* hydroxylated m-ZrO₂(1̄11) at a bridging OH coverage of 4.5 nm⁻², Si atom (bonded to O and 3 C) of intact adsorbed SiMe3(OMe), coverage 0.75 × 10¹⁴ cm⁻²: PBEsol ΔSCF on r2SCAN+rVV10 geometries (remark: not checked against measurements; a bond of the surface opens) core-level Si 2p3/2 binding-energy shift (relative to Si bonded to O and 3 C in gaseous SiMe3(OMe)) -0.21 eV
* zinc-blende GaAs (space group F-43m), interstitial Ti, charge +1, spin 3/2, about Td symmetry, nucleus: Ga with 4 As at 2.45 to 2.46 Å, 8.39 Å from the atom with the most spin, mean of 24 alike: r2SCAN on HSE06 geometries net unpaired spin inside the atomic Voronoi polyhedron 0.002 electrons
* NiCl₂(101̄4) + 1 NiCl₂ unit, reaction Ni(Me2amd)2* → Ni(Me2amd)2(g) (Me2amd = N,N'-dimethylacetamidinate) at the added Ni atom (originally bonded to 4 Cl), 1.44 nm² supercell: RPBE//r2SCAN+rVV10 (remark: not checked against measurements; another spin state is close in energy) energy required for desorption of the etch product 0.30 eV
* Mg_4 on TiN(111):F, with F in all sites of the next N layer, lowest-energy structure found, unreacted with the surface: r2SCAN+rVV10 (remark: this method missed its lab check; an idealized termination) binding energy per atom relative to isolated adatoms (positive = bound) 0.54 eV, detachment energy of one atom to an isolated adatom 0.67 eV, energy per atom relative to the bulk metal 1.15 eV, average binding energy per atom of the supported cluster, free-atom reference (positive = bound) 0.67 eV, energy required to break up into separate 2- and 2-atom clusters on the surface 0.90 eV
* the reaction ZrCpCl2* + Al(CH3)2Cl2* → Zr(CH3)CpCl2* + Al(CH3)Cl2* on Al-terminated D023-ZrAl3(110): rev-vdW-DF2 (remark: this method missed its lab check) activation barrier with respect to the separately adsorbed reactants 1.65 eV
* amorphous gallium zinc oxide with an atomic Ga:Zn ratio of 1:5, O atom (bonded to 1 Ga and 2 Zn at 1.81 to 1.93 Å), undefected host, quenched structure no. 5: r2SCAN (remark: such values missed their lab check; a learned potential made the glass) ¹⁷O quadrupole coupling constant (C_Q) 3.96 MHz, asymmetry parameter η of the electric field gradient tensor 0.42
* hexagonal La₂O₃ with a bare (0001) surface, Cl atom (bonded to Mo) of intact adsorbed MoO2Cl2, coverage 0.83 × 10¹⁴ cm⁻²: r2SCAN ΔSCF on r2SCAN+rVV10 geometries (remark: not checked against measurements; a little less sure, as it converged slowly) Cl 2p3/2 BE shift (reference: Cl attached to Mo in MoO₂Cl₂ vapor) -3.61 eV, core-hole screening part of the Cl 2p3/2 CLS relative to Cl bonded to Mo in an isolated MoO₂Cl₂ molecule -1.28 eV
* gaseous SF4Cl, name: chlorotetrafluorosulfur: binary-encounter-Bethe (BEB) theory on G0W0 levels//ωB97X-D3(BJ) (remark: not checked against measurements) electron energy at which the ionization cross section peaks 100 eV
* bare β-Ga2O3(010), F atom (in F4Mo; bonded to Mo; F-Mo 1.83 Å) of reacted MoF6 (split into F4Mo (on Ga and O) and 2 × F (on Ga)), coverage 0.73 per nm²: r2SCAN ΔSCF on r2SCAN+rVV10 geometries (remark: not checked against measurements; the surface is metastable, as it has a lower form; other products may be lower; less sure, as electrons probably drifted into a level that the hole pulls down) F 1s BE shift (reference: F attached to Mo in MoF₆ vapor) -2.26 eV, core-hole screening part of the F 1s CLS relative to F bonded to Mo in an isolated MoF₆ molecule -1.80 eV
* IrCl(CO)₃(a) → Ir(CO)₃(a) + Cl(a) on the Ir(111) surface with a preadsorbed chlorine density of 6.8 atoms/nm², supercell area of 1.03 nm²: harmonic transition-state theory on rev-vdW-DF2 (remark: this method missed its lab check on clean surfaces' barriers; the barrier may be too high, as the path starts above the reactants' lowest state; the saddle has no imaginary mode on a rigid slab; may be too fast, as any rise to the separated fragments isn't counted) log10 of the rate constant of the forward reaction in s⁻¹ at 200 °C 6.8, log10 of the rate constant of the forward reaction in s⁻¹ at 300 °C 7.8, log10 of the rate constant of the forward reaction in s⁻¹ at 400 °C 8.6, base-10 logarithm of the reaction probability per incident gas molecule at 300 °C, if not blocked by the layer 0.0
* extra rhodium atom in a borosilicate glass with four B to 15 Si atoms, q = 0, average of the lowest-energy sites of the cells: r2SCAN+rVV10 on r2SCAN geometries (remark: not checked against measurements; the glass is a bond-switching model) E_sol vs. bulk Rh 3.94 eV, solution energy (atomic Rh reference) -1.85 eV
* clean (100) surface of copper, surface Cu atom (bonded to 8 Cu, and to Si and I of the adsorbate; 0.1 Å above the adsorbate-free surface's top heavy atom; one of 2 alike) beside reacted SiH2I2 (split into SiH2 (on Cu) and 2 × I (on Cu)), coverage 0.99 × 10¹⁴ cm⁻²: r2SCAN+rVV10 (remark: other products may be lower) Cu-Cu bond length (min) 2.49 Å, longest Cu-Cu bond distance 2.65 Å, Cu–Si bond length to the adsorbate 2.34 Å, Cu–I bond length to the adsorbate 2.83 Å
* reaction SiH₃CH₃* → CH₃* + SiH₃* on Si-terminated tetragonal WSi₂(112) precovered with 4.0 N(CH₃)₂ per nm², supercell area of 1.24 nm²: rev-vdW-DF2 (remark: this method missed its lab check on clean surfaces' barriers; the barrier may be too low, as DFT didn't follow the whole path) forward barrier E_a,fwd, referenced to the adsorbed reactant 1.79 eV, E_TS − E(separately adsorbed products) 2.23 eV, E_a,app (from the gas-phase reactant) 1.49 eV
* fluorinated monoclinic HfO₂(1̄11) surface (18.3 F/nm²), surface Hf atom (bonded to 3 O and 4 F, and to C of the adsorbate; 2.2 Å below the adsorbate-free surface's top heavy atom) beside intact adsorbed InMe3, coverage 0.76 × 10¹⁴ cm⁻²: r2SCAN+rVV10 (remark: the surface is metastable, as it has a lower form; partly dissociated, with a bond stretched by over 18%; at best metastable, as a reacted form is lower; a bond of the surface opens) min. Hf-O bond distance 1.97 Å, length of the longest hafnium–oxygen bond 2.23 Å, min. Hf-F bond distance 2.16 Å, length of the longest hafnium–fluorine bond 2.30 Å, Hf–C bond length to the adsorbate 2.29 Å
* W monomer on Ru(0001) with a quarter of the first-layer atoms replaced by Ga: transition-state theory on RPBE with PBEsol's prefactor (remark: not checked against measurements; the added element's arrangement is assumed) hopping rate per path in the easiest direction at 25 °C 9e-11 s⁻¹, hopping rate per path in the easiest direction at 100 °C 3e-06 s⁻¹, hopping rate per path in the easiest direction at 250 °C 0.43 s⁻¹, hopping rate per path in the easiest direction at 400 °C 310 s⁻¹
* vitreous Zn₂SiO₄, reaction Zn-O + HF → Zn-F + H-O of one molecule with one Zn-O bond, at one 2.03 Å bond picked for a low product, with the attacked Zn bonded to 4 O, and the leaving O to 1 Si and 2 Zn at angles of 91° and 139° to the bond, in the product: r2SCAN+rVV10 (remark: a learned potential made the glass; other bonds change too; the molecule splits at another bond first; the attacked bond doesn't fully break) interatomic distance from the attacked Zn center to the leaving-group O 2.47 Å, Zn–F distance (attacked atom to the molecule's F) 1.97 Å, distance of the transferred hydrogen atom from the molecule's fluorine atom 2.47 Å, d(O_leaving–H_transferred) 1.06 Å
* Al[N(CH₃)₂]2Cl adsorbate on the Al-terminated NiAl(100) slab: RPBE//rev-vdW-DF2 (remark: the same calculation in rev-vdW-DF2 missed its lab check) surface binding energy of the adsorbate, E_b (negative if bound) -1.98 eV, energy of formation from Al(s), CH₄(g), NH₃(g), HCl(g) and H₂(g) 1.22 eV
* reaction OH* → H* + O* on Al/Rh-terminated RhAl(110) precovered with 8.9 O per nm², supercell area of 1.01 nm²: harmonic transition-state theory on r2SCAN+rVV10//rev-vdW-DF2 (remark: the same calculation in rev-vdW-DF2 missed its lab check on clean surfaces' barriers; the surface itself rearranges; the barrier may be too high, as the path starts above the reactants' lowest state; the layer rearranges into a higher form than its reference, and a lower one may exist; may include a further rebuilding of the surface) log10 of the rate constant of the forward reaction in s⁻¹ at 200 °C -6.1, log10 of the rate constant of the forward reaction in s⁻¹ at 300 °C -2.9, log10 of the rate constant of the forward reaction in s⁻¹ at 400 °C -0.6
* reaction Hf(N(CH3)2)2(NH3)(Cp)* → Hf(N(CH3)2)2(NH2)(Cp)* + H* on Hf/N-terminated HfN(100): RPBE//rev-vdW-DF2 (remark: this method puts whole depositions too far uphill) reaction energy E_rxn, non-interacting separate adsorbates -1.78 eV
* I-substituted β-Ga₂O₃ (C2/m, I on O sites, I/(I+O) = 5.56 at.%, 3.2×10²¹ cm⁻³), neutral dopant superlattice, 3 Ga nearest neighbors, 1 of them tetrahedrally coordinated, lattice fixed at the undoped r2SCAN value, without SOC: r2SCAN (remark: not checked against measurements; the valence band edge is ill-defined) doping shift ΔE_v of the lowest-energy component of the split VB edge -0.269 eV, spectral weight (SW) of the lowest of the levels split from the top of the valence band 47 %, shift caused by doping in the second lowest of the levels split from the top of the valence band 1.016 eV, spectral weight of the second-lowest VBM-derived level 27 %
* second TS in the aqueous Ge-Si bond-breaking reaction between HF and the Ge(SiH₃)(OH)F-SiH₃ cluster model of SiGe, 3 further explicit waters, etchant at 1 mol/L, associative path; at this point: Ge-Si breaks: B3LYP-D4/C-PCM Ge–Si_LG distance (LG: leaving group) 3.684 Å, imag. freq. (abs. value) 61 cm⁻¹
* C (space group Fd-3m), Re on C's site, charge 0, spin 1/2, about D2d symmetry, nucleus: C with 4 C at 1.51 to 1.56 Å, 2.58 Å from the atom with the most spin, mean of 4 alike: PBEsol on HSE06 geometries isotropic ¹³C hyperfine coupling constant 46.7 MHz, dipolar ¹³C hyperfine coupling constant T (A∥ = a_iso + 2T) 3.10 MHz, net unpaired spin inside the atomic Voronoi polyhedron 0.027 electrons
* interstitial B near the interface of HfO2/SiO2 on Si(001) (model 2), 0.0 Å into the amorphous SiO2 from interface 3, the second interface of SiO2 with HfO2, bonded to 2 O at charge +3, bonded to 2 Hf + 1 O at charge -1: HSE06 (remark: one site in one model; this method missed its lab check) isotropic 11B hyperfine parameter at the most spin-polarized atom in charge state 0 23.5 MHz
* gaseous PMe2(NiPr2), name: (diisopropylamino)dimethylphosphine: binary-encounter-Bethe (BEB) theory on Hartree-Fock orbitals with an ωB97M-V threshold (remark: not checked against measurements) Maxwellian electron-impact ionization rate coefficient at T_e = 2 eV 9e-16 m³/s, Maxwellian electron-impact ionization rate coefficient at T_e = 3 eV 6e-15 m³/s, Maxwellian electron-impact ionization rate coefficient at T_e = 5 eV 3.6e-14 m³/s, Maxwellian electron-impact ionization rate coefficient at T_e = 10 eV 1.9e-13 m³/s
* gas-phase abstraction NbH3Cp2 + NH2 → NbH2Cp2 + NH3: ωB97X-D3(BJ) newly formed N–H bond distance in product 2 1.01 Å, Mayer bond order (MBO) of the newly formed N–H bond in the second product 1.00, Hirshfeld atomic charge of N in the second reaction product -0.33 e
* C/NiSi(010) (single adatom, clean surface, Pnma setting with b shortest): r2SCAN+rVV10 (remark: probably depends on the cell's size; the thin slab distorts; the surface is metastable, as it has a lower form) distance to the closest Si atom at the transition state for the easiest surface hop 1.82 Å, saddle-point height over the outermost atom of the clean surface, lowest-energy hopping path 0.41 Å, Bader charge at the transition state for the most favourable hop -1.44 e, magnitude of the Hirshfeld atomic spin population N↑ − N↓ of the adatom at the easiest hop's saddle point 0.00 Bohr magnetons
* In diffusion in bulk bcc Mo: r2SCAN (remark: this method missed its lab check) sum of migration energy and any defect formation energy 4.10 eV
* wurtzite GaN (space group P63mc), Fe on Ga's site next to Mg on Ga's site, charge 0, spin 2, about Cs symmetry, nucleus: Ga with 4 N at 1.94 to 1.96 Å, 3.21 Å from the atom with the most spin, mean of 2 alike: DD-PBE0 on HSE06 geometries ⁶⁹Ga quadrupole coupling constant 8.07 MHz, net unpaired spin inside the atomic Voronoi polyhedron 0.012 electrons
* m-phase ZrO₂ (P21/c) containing strontium at 3.12% and niobium at 6.25% of all cations, zero stress, one Zr₂₉Nb₂SrO₆₄ special quasirandom structure (SQS): HSE06 (remark: not checked against measurements) shortest lattice parameter of the pseudocubic cell 5.155 Å, pseudocubic lattice parameter b_pc, with a_pc ≤ b_pc ≤ c_pc 5.204 Å, maximum pseudocubic lattice parameter 5.328 Å
* InP, oxygen substituting for phosphorus neighboring the indium vacancy, charge -1, spin 1/2, about Cs symmetry, nucleus: In with 4 P at 2.54 to 2.58 Å, 2.55 Å from the atom with the most spin, mean of 2 alike: r2SCAN on HSE06 geometries (remark: the isotropic part lacks core polarization; in a test radical the isotropic part was over 25% off the all-electron value) Fermi contact hyperfine parameter a of ¹¹⁵In -85.5 MHz, anisotropic ¹¹⁵In hyperfine interaction constant b (A∥ = a + 2b) 1.75 MHz
* reaction TaBr₅(g) + 9/2 SiH₂Cl₂(g) → TaSi₂(s) + 5/2 SiBr₂(g) + 9 HCl(g): RPBE//rev-vdW-DF2 (remark: this method missed its lab check, putting depositions too far uphill) electronic contribution to the reaction energy 8.44 eV, Δ_rG at 200 °C, p_i = 1 bar for every gas 4.35 eV, Δ_rG at 300 °C, p_i = 1 bar for every gas 3.56 eV, Δ_rG at 400 °C, p_i = 1 bar for every gas 2.76 eV
* hydrogenated amorphous SiC with 42 atomic percent hydrogen (simulated as Si₄₀C₄₄H₆₀), reaction Si-CH3 + H2S → Si-SH + CH4 of one molecule with one Si-CH3 bond, one 1.89 Å Si–C bond selected for low product energy, attacked Si with 4 C neighbours, leaving C with 3 H and 1 Si neighbours at 104°, 109° and 122° to the bond: r2SCAN+rVV10 (remark: not checked against measurements; the glass is a bond-switching model) ΔE(free molecule + empty glass → pre-reaction complex) -0.05 eV